rev-vdW-DF2 run on CH on O/Ir(111) at an O precoverage of 5.8 atoms/nm², simulation cell of 1.03 nm² in the surface plane finished: closest C(ads)–Ir(surf) contact = 2.01 Å, C–H bond distance in the adsorbate = 1.10 Å